First-principles data

| crystal | symmetry | case | functional | remark | result |
|---|---|---|---|---|---|
| Cu1 Na1 S1 | P4/nmm, No. 129 | (001) in-plane biaxial strain of +2% | LDA | - | volume per atom 16.0 A^3/atom |
| Co3 Fe1 La4 Si4 | I-42m, No. 121 | - | PW91 | - | calculated band gap Eg 0.00 eV |
| As1 Ga1 In2 P2 | P3m1, No. 156 | - | TPSS | doubtful: it includes the strain energy of another functional's geometry | ΔEf -0.23 eV/atom |
| ordered Sn0.5Si0.5O2 | P2_1/c, No. 14 | - | MACE-MPA-0 (machine-learned potential) | - | volume per atom 10.1 A^3/atom |
| Ag2CuAl | P3m1 | - | MACE-MPA-0 (machine-learned potential) | without LO-TO splitting | highest Γ-point phonon frequency 270 cm^-1 |
| ordered Ge0.125Si0.875 | R3, No. 146 | (0001) in-plane biaxial strain of -4.5% | PET-OMat-S (machine-learned potential) | - | strain energy per atom 39.90 meV per atom; average of the two in-plane principal stresses (tension taken as positive) -7.657 GPa |
| MgCuO2 | P-6m2 | - | PBEsol | - | ΔEf -1.60 eV/atom |
| Ir1 Pt1 Si4 Ti2 | Pm, No. 6 | +1% strain applied along the [010] axis | PBE | - | longest Ti bond length in the first coordination shell 2.791 Å; average strain perpendicular to the loading direction -0.321 % |